Calculated properties

| formula | space group | experiment | method | result |
|---|---|---|---|---|
| Rb3Sb7 | R-3, rhombohedral | - | r2SCAN+rVV10 | crystallographic density Dx 4.04 g cm⁻³; cohesive energy 2.53 eV per atom |
| SrCuSb | P63/mmc | - | PBE | crystallographic density Dx 5.69 g cm⁻³; energy relative to competing phases -66 meV/atom; cohesive energy 3.32 eV per atom; electronic density of states at the Fermi level N(EF) 0.05 per eV per atom |
| CaCu5-type lanthanum pentanickel | - | density = 8.27 g/cm³ (CaCu5 type, from unit cell) | r²SCAN | crystallographic density Dx 8.56 g cm⁻³; cohesive energy 4.77 eV per atom; electronic density of states at the Fermi level N(EF) 0.697 per eV per atom |
| Na4TiS4 | I-42m, tetragonal | - | r2SCAN+rVV10 | crystallographic density Dx 1.86 g cm⁻³; energy relative to competing phases 71 meV/atom; cohesive energy 3.80 eV per atom |
| Hf9Mo4Ni | P63/mmc | - | r²SCAN | crystallographic density Dx 12.43 g cm⁻³; energy relative to competing phases -39 meV/atom; cohesive energy 6.21 eV per atom; electronic density of states at the Fermi level N(EF) 0.86 per eV per atom |
| YMn2O5(OH) | Cm | - | r2SCAN+rVV10 | crystallographic density Dx 4.85 g cm⁻³; energy relative to competing phases 9 meV/atom; cohesive energy 5.50 eV per atom |
| TlBa2I5 | Cc, monoclinic | - | PBE | crystallographic density Dx 4.11 g cm⁻³; energy relative to competing phases 32 meV/atom; cohesive energy 3.05 eV per atom |
| CoSnF8 | C2, monoclinic | - | r2SCAN+U | crystallographic density Dx 4.44 g cm⁻³; energy relative to competing phases 61 meV/atom |
| K2BeS2 | P2_1/c, monoclinic | - | r²SCAN | crystallographic density Dx 2.04 g cm⁻³; energy relative to competing phases 14 meV/atom; cohesive energy 3.60 eV per atom |
| NaPd | P6_3/mmc, hexagonal | - | r²SCAN | crystallographic density Dx 5.56 g cm⁻³; energy relative to competing phases 6 meV/atom; cohesive energy 2.72 eV per atom; electronic density of states at the Fermi level N(EF) 0.28 per eV per atom |
| YCuAl | P-62m | - | r²SCAN | crystallographic density Dx 5.22 g cm⁻³; energy relative to competing phases -49 meV/atom; cohesive energy 4.35 eV per atom; electronic density of states at the Fermi level N(EF) 0.60 per eV per atom |
| RbMoF4 | C2, monoclinic | - | r²SCAN | crystallographic density Dx 3.30 g cm⁻³; energy relative to competing phases 75 meV/atom; cohesive energy 4.38 eV per atom |